formula  space group  system  theory  remark  result  measured
rhombohedral Al₉CoMoRu  R3, #146  -  SOGGA  doubtful: it includes the strain energy of another functional's geometry  heat of formation -0.3 eV per atom  -
rhombohedral B₂Ba₂CoO₆  R-3m, #166  +1.2% biaxial strain in the (0001) plane  PBEsol  -  spin polarization around the Fermi energy -99.91 %; largest atomic spin magnetic moment 2.578 μB; strain-induced change in total energy 2.983 meV/atom; half-trace of the in-plane stress tensor (compression negative) 3.541 GPa  -
Mn2Co2Al7  C2/m  +1% biaxial strain in the (001) plane  PBEsol  doubtful: this method may have relaxed the cell to another structure than the given one  density of electronic states g(E) within roughly 0.4 eV on either side of the Fermi level 0.681 states/eV per atom; spin polarization around the Fermi energy -2.67 %; largest atomic spin magnetic moment 0.100 μB  -
L12 CrPt₃  Pm-3m, #221  +3% biaxial strain in the (110) plane, other dimensions held  r2SCAN  -  magnetization M 0.7 μB per atom  unstrained CrPt3 (Cu3Au type, Pm-3m): saturation moment per atom = 0.545 μB (0 K, ordered state)